DFT results

[r2SCAN molecular dynamics] Al2O3 (aluminium oxide), Al primary knock-on atom (PKA), structure: corundum, PKA coordination: 6 O, cell: 190 atoms, temperature: 0 K, recoil angle to [11-20]: ~3°, angle from head-on to a bonded neighbor: 29°, impact parameter: 0.2 Å (Al atom 4.8 Å ahead): maximum PKA displacement at a recoil energy of 39.1 eV = 2.36 angstrom, maximum PKA displacement at a recoil energy of 42.8 eV = 3.03 angstrom
[PBEsol (partly with r2SCAN force constants) + T-matrix and Boltzmann transport] zinc blende gallium(III) arsenide, oxygen at the arsenic position, 1×10²⁰ cm⁻³ defects in the -1 charge state, O displaced from the lattice site on relaxation, without phonon–carrier scattering (remark: the same calculation in r2SCAN missed its lab check on dopants that give free carriers; the defect's scattering is probably a little low; from a small supercell, whose images affect the defect strongly; rough, as an atom is too loosely held to be harmonic): lattice thermal conductivity at room temperature with defect scattering from force-constant changes only = 10.5 W m-1 K-1
[transition-state theory on rev-vdW-DF2//r2SCAN+rVV10] Si(100)-(2×1), with one H on each dimer atom, carrying the product of MoO2Br2 → MoOBr2(H)* + O* (with what it took from the surface in brackets), reaction MoHOBr2* + H2 → MoH2OBr* + HBr, 10 Pa gas pressure, 1.18 nm² cell (remark: not checked against measurements): common logarithm of the net per-site reaction rate in s⁻¹ at 150 °C, competition from other reactions ignored = -7.9, common logarithm of the net per-site reaction rate in s⁻¹ at 250 °C, competition from other reactions ignored = -5.9, common logarithm of the net per-site reaction rate in s⁻¹ at 350 °C, competition from other reactions ignored = -4.5, common logarithm of the net per-site reaction rate in s⁻¹ at 450 °C, competition from other reactions ignored = -3.5
[r2SCAN] 4H-carborundum, oxygen at an interstitial site paired with chlorine at the carbon position, 4H host, defect of charge +1 at the C site having 4 Si atoms 1.89 Å away: Bader charge of one Si atom 3.3 Å from the defect center = 2.74 e, mean Bader charge per atom for 4 C atoms lying 3.5 Å from the defect center = -2.73 e, Bader charge of one C atom 5.2 Å from the defect center = -2.73 e
[ωB97M-V/SMD//B3LYP-D4] the aqueous cleavage of the Si-N bond of SiF3-NH2 (a cluster model of silicon nitride) by acid hydrolysis with H3O⁺, 3 further explicit waters, etchant at 1 mol/L, associative path (remark: this method missed its lab check; the change with temperature is unreliable; probably too high, as the hydronium must stay beside the bond; ωB97M-V's Si-N barriers are far below those from measured etch rates): effective activation Gibbs energy at 80 °C (maximum rise above the lowest preceding minimum, reactants and off-path minima included) = 65.7 kJ/mol, common logarithm of the transition-state theory (TST) rate per bond per second in 1 molar etchant at 80 °C = 3.1, effective activation Gibbs energy at 160 °C (maximum rise above the lowest preceding minimum, reactants and off-path minima included) = 82.2 kJ/mol, common logarithm of the transition-state theory (TST) rate per bond per second in 1 molar etchant at 160 °C = 3.0
[r2SCAN] C at the Cu(111)/3C-SiC(111) coincidence interface with Si-terminated SiC, one solute atom per 0.72 nm², with SiC strained -1.4% and -1.4% to fit a 13:9 surface-cell match at 13.9° rotation (remark: not checked against measurements; an idealized interface, with no sites tried inside the SiC; the conductor would break within itself first; includes a transfer of charge that parted faces wouldn't have): free surface segregation energy, bulk Cu interstitial site → SiC fracture surface (negative when surface-bound) = -2.41 eV
[HSE06 on r2SCAN geometries] a-InGaZnO4 cooled at a rate of 270 × 10¹² K/s, O atom (bonded to 2 In, 1 Ga and 1 Zn; to 1 In, 1 Ga and 1 Zn without the defect; 3.74 Å from the defect) at an O vacancy holding two H (charge +2; as one H on metal and a hydroxyl; the missing O was bonded to 3 Zn; nearest metals Zn at 1.8 Å, Zn at 2.2 Å, Zn at 2.5 Å, Zn at 3.2 Å and In at 3.7 Å) (remark: such values missed their lab check; a learned potential made the glass): NQCC C_Q for ¹⁷O = 1.94 MHz
[HSE06 on r2SCAN+rVV10 geometries] substrate-free ultrathin film of anatase-type TiO2 (parent space group I41/amd, (100) orientation, 4 cation layers), no adsorbates (remark: this method missed its lab check; the k-mesh can miss a band edge): ionization energy (IE) from the bulk VBM to the mean vacuum level of the two faces = 7.98 eV
[LDA on rescaled PBEsol geometries] RuAl (Pm-3m), (501) surface, unreconstructed, vicinal to Al-ended (100), lowest-energy edge termination in PBEsol at midway chemical potentials, whose least coordinated atom is Al with 6 neighbours, with 0.5 more Al atoms per period than the crystal and its terraces would have (remark: not checked against measurements): work function = 3.73 eV
[transition-state theory on rev-vdW-DF2//r2SCAN+rVV10] bare (100) face of TiN, reaction NMe3 → C3H8N* + H* (by C-H scission, on the surface's metal atoms; NMe3 = trimethylamine), 10 Pa gas pressure, 1.16 nm² cell (remark: this method missed its lab check on sticking probabilities; assumes that the H is carried off): common logarithm of the net per-site reaction rate in s⁻¹ at 150 °C, competition from other reactions ignored = -10.2, common logarithm of the net per-site reaction rate in s⁻¹ at 250 °C, competition from other reactions ignored = -8.3, common logarithm of the net per-site reaction rate in s⁻¹ at 350 °C, competition from other reactions ignored = -7.0, common logarithm of the net per-site reaction rate in s⁻¹ at 450 °C, competition from other reactions ignored = -6.0
[PBE0-D3(BJ)//ωB97X-D3(BJ)] gas-phase dissociative ionization e⁻ + AlCl3(NCMe) → AlCl2(NCMe) + Cl⁺ + 2 e⁻, NCMe: acetonitrile (remark: not checked against measurements): thermodynamic threshold (T = 0 K) = 18.15 eV
[r2SCAN+rVV10] F-covered SiO2(0001) (α-quartz, 9.7 F/nm²), etch step (*O)2SiF2 + CF4(g) → (*O)SiF3 + *OCF3 (CF4 breaking the Si-O back bond), computational cell spanning 1.44 nm² in the surface plane (remark: so low a frequency is only rough): transition-state imaginary frequency ν‡ (lower limit) = 132 cm⁻¹